Computed values

2H-MoS2 (P63/mmc) with As on 1.56% of the S sites (5.8×10²⁰ cm⁻³), bulk layered crystal, periodic array of neutral dopants, at the undoped r2SCAN+rVV10 lattice, site symmetry 3m
functional: r2SCAN+rVV10
remark: not checked against measurements
average bond length around As: 2.539 Å
As off-center displacement: 0.19 Å
average first-shell distance around the replaced atom in the undoped lattice: 2.405 Å